Calculated properties

Compound & Symmetry & System & Method & Remark & Mean electron mass [m_e] \\
\hline
ordered Sc0.2In0.2Ga0.2Al0.4N & No. 8 & - & AM05 & - & 0.31 \\
α-germanium monosulfide & - & freestanding sheet, 1 ML & r2SCAN+rVV10 & doubtful & 0.26 \\
Al3LaO9Y2 & No. 164 & - & PBE & - & 0.51 \\
ordered W0.5Mo0.5Se0.5S0.5Te & - & freestanding sheet & PBE & - & 0.68 \\